Simulation summary

the reaction N2H4* → 2 NH2* on Ru(10-15) precovered with 1.2 chd per nm², 1.69 nm² cell, chd: 1,3-cyclohexadiene; harmonic transition-state theory on rev-vdW-DF2 (remark: this method missed its lab check on clean surfaces' barriers; any barrier to entering the layer is left out); log10 of the reactive sticking probability at 300 °C, assuming no blocking by the layer: 0.0
CH3CH2OH(ads) → CH3CH2O(ads) + H(ads) on Mo(110) at a CH2CHCH2 precoverage of 2.7 nm⁻², A = 1.12 nm²; harmonic transition-state theory on optB88-vdW//rev-vdW-DF2 (remark: the same calculation in rev-vdW-DF2 missed its lab check on clean surfaces' barriers; any barrier to entering the layer is left out); log10 of the reactive sticking probability at 300 °C, assuming no blocking by the layer: 0.0
reaction Zn(C2H5)2* → Zn(C2H5)* + C2H5* on Ir(111) precovered with 3.1 acac per nm², 1.61 nm² cell, acac: acetylacetonate; harmonic transition-state theory on optB88-vdW//rev-vdW-DF2 (remark: the same calculation in rev-vdW-DF2 missed its lab check on clean surfaces' barriers; the layer has a lower arrangement that the search missed; the layer rearranges into a higher form than its reference, and a lower one may exist; the search may have missed a lower arrangement of the layer; getting through the layer probably has a higher barrier; may be too fast, as any rise to the separated fragments isn't counted); log10 of the reactive sticking probability at 300 °C, assuming no blocking by the layer: -6.8
the reaction Rh(CH2CHCHCH2)(Cp)* → Rh(CH2CHCCH2)(Cp)* + H* on Rh(111) precovered with 12.7 H per nm², 1.57 nm² cell; harmonic transition-state theory on r2SCAN+rVV10//rev-vdW-DF2 (remark: the same calculation in rev-vdW-DF2 missed its lab check on clean surfaces' barriers; the barrier may be too high, as the path starts above the reactants' lowest state; the slab's lower magnetic state isn't used; may be too fast, as any rise to the separated fragments isn't counted); log10 of the reactive sticking probability at 300 °C, assuming no blocking by the layer: 0.0